Computed values

an optimally tuned hybrid (PBE-based, with a spin-orbit correction) run on CaMg2As2 (P-3m1) finished: calculated difference between the minimum direct gap and the fundamental gap with the optimally tuned hybrid functional = 0.59 eV
an optimally tuned hybrid (PBE-based, with a spin-orbit correction) run on Sr5Al6O14 (Cmc21) finished: calculated difference between the minimum direct gap and the fundamental gap with the optimally tuned hybrid functional = 0.04 eV
an optimally tuned hybrid (PBE-based, with a spin-orbit correction) run on BaYCuSe3 (Cmcm) finished: calculated difference between the minimum direct gap and the fundamental gap with the optimally tuned hybrid functional = 0.31 eV
an optimally tuned hybrid (PBE-based, with a spin-orbit correction) run on sulvanite Cu3NbTe4 (P-43m) finished: calculated difference between the minimum direct gap and the fundamental gap with the optimally tuned hybrid functional = 0.57 eV
an optimally tuned hybrid (PBE-based, with a spin-orbit correction) run on ordered Cd0.2Zn0.8Se (I-4) finished: calculated difference between the minimum direct gap and the fundamental gap with the optimally tuned hybrid functional = 0.00 eV
an optimally tuned hybrid (PBE-based, with a spin-orbit correction) run on Cu3VSe4 (P-43m) finished: calculated difference between the minimum direct gap and the fundamental gap with the optimally tuned hybrid functional = 0.36 eV
an optimally tuned hybrid (PBE-based, with a spin-orbit correction) run on Hg2CdZnS4 (I-42m) finished: calculated difference between the minimum direct gap and the fundamental gap with the optimally tuned hybrid functional = 0.00 eV
an optimally tuned hybrid (PBE-based, with a spin-orbit correction) run on Mg2Al2Se5 (P-3m1) finished: calculated difference between the minimum direct gap and the fundamental gap with the optimally tuned hybrid functional = 0.00 eV
an optimally tuned hybrid (PBE-based, with a spin-orbit correction) run on Bi2Ge3O9 (P63/m) finished: calculated difference between the minimum direct gap and the fundamental gap with the optimally tuned hybrid functional = 0.00 eV
an optimally tuned hybrid (PBE-based, with a spin-orbit correction) run on SrZn2O3 (Immm) finished: calculated difference between the minimum direct gap and the fundamental gap with the optimally tuned hybrid functional = 0.66 eV
an optimally tuned hybrid (PBE-based, with a spin-orbit correction) run on Sc2MoO6 (P42/mnm) finished: calculated difference between the minimum direct gap and the fundamental gap with the optimally tuned hybrid functional = 0.00 eV
an optimally tuned hybrid (PBE-based) run on TlTmTe2 (R-3m) (remark: 4f levels left out) finished: calculated difference between the minimum direct gap and the fundamental gap with the optimally tuned hybrid functional = 1.03 eV, tuned amount of Fock exchange in the short range = 31.2 %, spread of the Wannier function used for tuning = 4.54 Å²
an optimally tuned hybrid (PBE-based, with a spin-orbit correction) run on Ag2MgSiTe4 (I-42m) finished: calculated difference between the minimum direct gap and the fundamental gap with the optimally tuned hybrid functional = 0.00 eV
an optimally tuned hybrid (PBE-based, with a spin-orbit correction) run on alpha-distrontium divanadate (P-1) finished: calculated difference between the minimum direct gap and the fundamental gap with the optimally tuned hybrid functional = 0.04 eV
an optimally tuned hybrid (PBE-based, with a spin-orbit correction) run on Sr2ZrO4 (P42/ncm) finished: calculated difference between the minimum direct gap and the fundamental gap with the optimally tuned hybrid functional = 0.09 eV
an optimally tuned hybrid (PBE-based, with a spin-orbit correction) run on Ca2Zr3O8 (C2/m) finished: calculated difference between the minimum direct gap and the fundamental gap with the optimally tuned hybrid functional = 0.11 eV
an optimally tuned hybrid (PBE-based, with a spin-orbit correction) run on Cu2CdSiTeSe3 (Cm) finished: calculated difference between the minimum direct gap and the fundamental gap with the optimally tuned hybrid functional = 0.00 eV
an optimally tuned hybrid (PBE-based) run on pyrochlore samarium dititanate (remark: 4f levels left out) finished: calculated difference between the minimum direct gap and the fundamental gap with the optimally tuned hybrid functional = 0.00 eV, tuned amount of Fock exchange in the short range = 22.5 %, spread of the Wannier function used for tuning = 1.25 Å²
an optimally tuned hybrid (PBE-based, with a spin-orbit correction) run on AgCdAlTe3 (Cm) finished: calculated difference between the minimum direct gap and the fundamental gap with the optimally tuned hybrid functional = 0.00 eV
an optimally tuned hybrid (PBE-based, with a spin-orbit correction) run on LaSnSbO6 (P312) finished: calculated difference between the minimum direct gap and the fundamental gap with the optimally tuned hybrid functional = 0.12 eV
an optimally tuned hybrid (PBE-based, with a spin-orbit correction) run on eulytite (bismuth orthosilicate) finished: calculated difference between the minimum direct gap and the fundamental gap with the optimally tuned hybrid functional = 0.07 eV
an optimally tuned hybrid (PBE-based, with a spin-orbit correction) run on Bi4Ta2O11 (P-1) finished: calculated difference between the minimum direct gap and the fundamental gap with the optimally tuned hybrid functional = 0.04 eV
an optimally tuned hybrid (PBE-based, with a spin-orbit correction) run on CsLaZnTe3 (Cmcm) finished: calculated difference between the minimum direct gap and the fundamental gap with the optimally tuned hybrid functional = 0.05 eV
an optimally tuned hybrid (PBE-based, with a spin-orbit correction) run on ZnIn2SnO6 (R3) finished: calculated difference between the minimum direct gap and the fundamental gap with the optimally tuned hybrid functional = 0.03 eV